DFT results

AuGaCl₄ (C2/m); rev-vdW-DF2; lattice energy 106.5 kJ mol⁻¹
HgSi₂H₆ (P2₁/c); r2SCAN+D4; lattice energy 71.9 kJ mol⁻¹
P₂S₁₈ (C2); r2SCAN+D4; lattice energy 155.4 kJ mol⁻¹
SiH4 (P21/c); r2SCAN+rVV10; lattice energy 19.1 kJ mol⁻¹
C₄O₂N₄S₂ (C2/m); r2SCAN+D4; lattice energy 100.5 kJ mol⁻¹; lattice energy without the van der Waals correction 48.4 kJ mol⁻¹
N₂IO₆Br (P1); r2SCAN+D4; lattice energy 68.8 kJ mol⁻¹
POCl₂F (P2₁/c); r2SCAN+D4; lattice energy 49.1 kJ mol⁻¹
alpha-tetraphosphorus tetrasulfide; r2SCAN+D4; lattice energy 106.8 kJ mol⁻¹
PBrCl2 (Pnma); PBE+D3; lattice energy 50.3 kJ mol⁻¹
molybdenum oxytetrachloride (P1̄); r2SCAN+rVV10; lattice energy 110.4 kJ mol⁻¹
sulfur dichloride (P2₁); r2SCAN+rVV10; lattice energy 51.0 kJ mol⁻¹; lattice energy without the van der Waals correction 22.7 kJ mol⁻¹
Sb₃O₂ClF₄ (P1̄); r2SCAN+rVV10; lattice energy 337.0 kJ mol⁻¹
disulfur dichloride (Fdd2); r2SCAN+rVV10; lattice energy 48.4 kJ mol⁻¹
hexachlorobenzene (P1̄); r2SCAN+rVV10; lattice energy 104.6 kJ mol⁻¹
PO₂Cl₃ (P2₁); r2SCAN+D4; lattice energy 67.9 kJ mol⁻¹
GeIBr2 (C2/m); r2SCAN+rVV10; lattice energy 91.9 kJ mol⁻¹
phosphorus oxyfluoride (P3̄m1); r2SCAN+D4; lattice energy 48.1 kJ mol⁻¹
trifluorosilane (R3m); optB86b-vdW; lattice energy 41.6 kJ mol⁻¹
Si3H(NH2)NCl7 (P1); r2SCAN+D4; lattice energy 78.1 kJ mol⁻¹
C₄Cl₆ (C2); r2SCAN+rVV10; lattice energy 62.3 kJ mol⁻¹
boron trifluoride (P6₃/m); r2SCAN+D4; lattice energy 29.6 kJ mol⁻¹
TaI4Br (I4); r2SCAN+D4; lattice energy 72.6 kJ mol⁻¹; lattice energy without the van der Waals correction 27.1 kJ mol⁻¹
P₃O₅F₃ (Cm); r2SCAN+D4; lattice energy 85.2 kJ mol⁻¹; lattice energy without the van der Waals correction 44.6 kJ mol⁻¹
cyanuric chloride (C2/c); r2SCAN+D4; lattice energy 76.6 kJ mol⁻¹
Hg₂IBr (I4mm); r2SCAN+D4; lattice energy 133.9 kJ mol⁻¹; lattice energy without the van der Waals correction 94.3 kJ mol⁻¹
GaGe₂Br₄Cl₃ (P1̄); r2SCAN+D4; lattice energy 201.0 kJ mol⁻¹
GaHCl₂ (C2/c); r2SCAN+D4; lattice energy 82.4 kJ mol⁻¹
Ge2H2O3 (Fd-3m); r2SCAN+D4; lattice energy 147.0 kJ mol⁻¹
boron trichloride (P6₃/m); optB86b-vdW; lattice energy 56.4 kJ mol⁻¹
SBr2 (I-42d); r2SCAN+D4; lattice energy 51.2 kJ mol⁻¹
aluminum tribromide (P2₁/c); r2SCAN+D4; lattice energy 81.0 kJ mol⁻¹
AuPClF₃ (P2₁/m); r2SCAN+rVV10; lattice energy 100.9 kJ mol⁻¹; lattice energy without the van der Waals correction 55.1 kJ mol⁻¹